A pair made of a scandium substitutional on silicon and oxygen at an interstitial site in 4H-silicon carbide (4H polytype, charge +1, spin 1, on the quasi-cubic site of Si, about C1 symmetry, nucleus: C with 1 O at 1.37 Å, 2 Si at 1.83 Å and 1 Sc at 2.48 Å, with the most spin) was studied in DD-PBE0 on HSE06 geometries (remark: the ground state is unsure), where its ¹³C isotropic hyperfine parameter a_iso equals 33.5 MHz, its axial component b of the carbon-13 hyperfine tensor (A∥ = a + 2b) equals 29.1 MHz and its integrated spin magnetization in the atom's Voronoi volume equals 0.590 electrons.